With transition-state theory on HSE06-D3(BJ)//r2SCAN+rVV10, we obtain for the reaction O-H* + SiH3(nBu) → O-SiH2(nBu)* + H2 (SiH3(nBu) = butylsilane) on a-SiO₂ (4.1 OH/nm²) (at a gas pressure of 10 Pa, in a 1.45 nm² simulation cell) (remark: r2SCAN+rVV10 missed its lab check on sticking probabilities; one patch of a glass that a learned potential made; the slab has a lower form) a Arrhenius activation energy of the reaction from the adsorbed state (250 °C) of 1.46 eV, a log10 of the rate constant of the reaction from the adsorbed state in s⁻¹ (250 °C) of -2.9, a log10 of the reverse rate constant in s⁻¹ (250 °C) of -12.0 and a log10 of the reaction probability per collision (250 °C) of -13.2.
Calculations on the cleavage of the Si–O bond in the borosilicate glass model cluster Si(OH)₃-OB(OH)₂ by aqueous H₃PO₄ (extra explicit waters: 3, etchant: 1 M, mechanism: associative) with PBE0-D3(BJ)/SMD//B3LYP-D4 (remark: this method missed its lab check) yield a Gibbs energy of the reactant complex relative to the separated reactants (25 °C) of -1.3 kJ/mol, a Gibbs energy of the first transition state relative to the separated reactants (Si-O forms, 25 °C) of 42.1 kJ/mol, a Gibbs energy of the intermediate relative to the separated reactants (adduct, 25 °C) of 34.7 kJ/mol, a Gibbs energy of the second transition state relative to the separated reactants (Si-O breaks and H transfer, 25 °C) of 56.4 kJ/mol and a Gibbs energy of the product complex relative to the separated reactants (25 °C) of 10.1 kJ/mol.
Calculations on Ti-doped polar orthorhombic HfO₂ (Pca2₁) with Ti on 6.25% of cation sites ((001) layer strained biaxially by +2%, random alloy modelled by a single Hf₃₀Ti₂O₆₄ SQS, no domain walls, long axis as 1 and polarization direction as 3, fluorite taken as the nonpolar reference) with PBEsol (remark: not checked against measurements) yield an elastic constant C44 of 81 GPa, an elastic constant C55 of 59 GPa and an elastic constant C66 of 102 GPa.
Calculations on gaseous Ir(Me-amd)(cod) (name: (1,5-cyclooctadiene)(N,N'-dimethylacetamidinato)iridium) with ωB97X-D3(BJ) yield a Hirshfeld charge on the Ir atom of 0.19 e, a Hirshfeld charge on the N,N'-dimethylacetamidinato ligand of -0.06 e and a Hirshfeld charge on the 1,5-cyclooctadiene ligand of -0.13 e.